An O atom (bonded to 1 In and 2 Ga at 1.82 to 2.22 Å) in a-InGaZnO4 (cooling rate 3 K/ps) (defect-free, quenched sample 8) was studied in DFT-r2SCAN (remark: such values missed their lab check; a learned potential made the glass), where its ¹⁷O quadrupolar coupling constant C_Q equals 4.98 MHz and its asymmetry parameter of the nuclear quadrupole interaction equals 0.53.
An O atom (bonded to 2 In and 2 Ga at 1.90 to 2.15 Å) in amorphous In-Ga oxide (In:Ga = 1:1) (defect-free, quenched sample 2) was studied in HSE06 on r2SCAN geometries (remark: such values missed their lab check; a learned potential made the glass), where its ¹⁷O quadrupolar coupling constant C_Q equals 1.75 MHz.
An O atom (bonded to 1 In and 2 Ga at 1.86 to 2.10 Å) in amorphous indium gallium zinc oxide with an atomic ratio of In:Ga:Zn = 1:1:2 (defect-free, quenched sample 6) was studied in r2SCAN with semicore states (remark: such values missed their lab check; a learned potential made the glass), where its ¹⁷O quadrupolar coupling constant C_Q equals 5.97 MHz.
An O atom (bonded to 4 Zn at 1.92 to 1.95 Å) in amorphous GaZnO_x (Ga/Zn = 1/5) (defect-free, quenched sample 2) was studied in LAK on r2SCAN geometries (remark: such values missed their lab check; a learned potential made the glass), where its ¹⁷O quadrupolar coupling constant C_Q equals 2.19 MHz.
An O atom (bonded to 3 In and 1 Zn; 2.90 Å from the defect) at interstitial H (charge -1; as H on metal; nearest metals In at 1.9 Å, In at 1.9 Å, In at 3.0 Å, In at 3.1 Å and In at 3.4 Å) in amorphous InZnO_x (In/Zn = 2/1) was studied in HSE06 on r2SCAN geometries (remark: such values missed their lab check; a learned potential made the glass; the structure isn't a minimum in HSE06; usually not the lowest form at this charge), where its ¹⁷O quadrupolar coupling constant C_Q equals -0.94 MHz.
Within LAK on r2SCAN geometries, an O atom (bonded to 1 In, 1 Ga and 1 Zn at 1.87 to 2.20 Å) in amorphous indium gallium zinc oxide with an atomic ratio of In:Ga:Zn = 1:2:1 (defect-free, quenched sample 1) (remark: such values missed their lab check; a learned potential made the glass) is found to have a ¹⁷O quadrupolar coupling constant C_Q of 4.21 MHz.
Within HSE06 on r2SCAN geometries, an O atom (of a hydroxyl; neighbours Zn at 1.94 Å (which has 4 O), Zn at 2.11 Å (4 O), In at 2.30 Å (6 O); H at 0.975 Å; 0.98 Å from the defect) at interstitial H (charge +1; as a hydroxyl; nearest metals Zn at 2.3 Å, Zn at 2.5 Å, Zn at 2.5 Å, In at 2.6 Å and In at 2.7 Å) in amorphous indium gallium zinc oxide with an atomic ratio of In:Ga:Zn = 3:1:2 (remark: such values missed their lab check; a learned potential made the glass) is found to have a ¹⁷O quadrupolar coupling constant C_Q of -5.29 MHz and an asymmetry parameter of the nuclear quadrupole interaction of 0.52.
An O atom (bonded to 3 In at 1.97 to 2.12 Å) in amorphous In2O3 (defect-free, quenched sample 4) was studied in LAK on r2SCAN geometries (remark: such values missed their lab check; a learned potential made the glass), where its ¹⁷O quadrupolar coupling constant C_Q equals 4.79 MHz.
Within LAK on r2SCAN geometries, an O atom (bonded to 2 In and 1 Zn; 3.81 Å from the defect) at an O vacancy holding one H (charge +1; as H on metal; the missing O was bonded to 2 In and 2 Zn; nearest metals Zn at 1.8 Å, Zn at 2.0 Å, In at 2.3 Å, In at 2.6 Å and Ga at 3.4 Å) in amorphous indium gallium zinc oxide with an atomic ratio of In:Ga:Zn = 2:1:1 (remark: such values missed their lab check; a learned potential made the glass) is found to have a ¹⁷O quadrupolar coupling constant C_Q of 2.19 MHz.
Within DFT-r2SCAN, an O atom (bonded to 3 In and 1 Ga at 1.89 to 2.33 Å) in amorphous In-Ga-Zn oxide (In:Ga:Zn = 10:1:1) (defect-free, quenched sample 1) (remark: such values missed their lab check; a learned potential made the glass) is found to have a ¹⁷O quadrupolar coupling constant C_Q of -2.31 MHz and an asymmetry parameter of the nuclear quadrupole interaction of 0.41.
An O atom (bonded to 3 In; 3.28 Å from the defect) at interstitial H (charge -1; as H on metal; nearest metals Ga at 1.8 Å, In at 1.9 Å, Ga at 2.8 Å, In at 3.1 Å and In at 3.3 Å) in amorphous In-Ga-Zn oxide (In:Ga:Zn = 2:2:1) was studied in HSE06 on r2SCAN geometries (remark: such values missed their lab check; a learned potential made the glass; usually not the lowest form at this charge), where its ¹⁷O quadrupolar coupling constant C_Q equals 4.59 MHz.
An O atom (bonded to 1 Ga and 2 Zn; 3.77 Å from the defect) at interstitial H (charge +1; as a hydroxyl; nearest metals In at 2.6 Å, In at 2.7 Å, Zn at 2.9 Å, In at 3.2 Å and In at 3.3 Å) in amorphous indium gallium zinc oxide with an atomic ratio of In:Ga:Zn = 4:2:3 was studied in DFT-r2SCAN (remark: such values missed their lab check; a learned potential made the glass), where its ¹⁷O quadrupolar coupling constant C_Q equals 4.39 MHz and its asymmetry parameter of the nuclear quadrupole interaction equals 0.38.